1. RuAl2 (I4/mmm, tetragonal): r2SCAN meta-GGA unit-cell parameter a 3.122 Å, lattice parameter c 8.447 Å
2. Cu2ZnO4 (R3m), Au substituting for Zn (6-fold site), 1 in 4: r2SCAN meta-GGA unit-cell parameter a 5.870 Å, lattice parameter c 14.60 Å, average distance from the dopant site to its 6 nearest neighbors 2.022 Å, volumetric strain based on volume per atom 2.494 %
3. (010)-oriented copper germanium telluride surface (Imm2, orthorhombic), 6.3 Å thick: r2SCAN+SOC electronic density of states near the Fermi level (within about 0.2 eV) 0.246 states/eV per atom
4. Hf4CN (Cmmm), Ta substituting for Hf (next to 2 C and 1 N), 1 in 16: mBEEF electronic density of states near the Fermi level (within about 0.4 eV) 0.447 states/eV per atom
5. CoPt2Ni4 (C2/m): DFT (PBEsol) minimum distance between any two atoms 2.438 Å
6. (001)-oriented Ir8Rh2Co surface (C2/m, monoclinic), 11.6 Å thick: PET-OMat-S (machine-learned potential) γ_surf 2.8 J/m2
7. Fr2TlRhF6 (Fm-3m), Pb substituting for Tl, 1 in 4: vdW-DF2 total spin magnetic moment of the cell 0.999 μB, maximum atom-resolved spin moment 0.256 μB
8. (11-20)-oriented NiSnSb2 surface (P3m1, trigonal), 6.1 Å thick: r2SCAN meta-GGA (remark: doubtful: it includes the strain energy of another functional's geometry) γ_surf 0.4 J/m2